Calculated properties

When the (001) surface of Ti2Ru (space group Cmcm) (11.0 Å film) is calculated with PET-OMAD-S (machine-learned potential), the surface energy is 2.19 J/m².
When the (101) surface of Zr5Mo (space group P4/mmm) (9.5 Å film) is calculated with DFT (LDA) (remark: doubtful: it includes the strain energy of another functional's geometry), the surface energy is 2.08 J/m².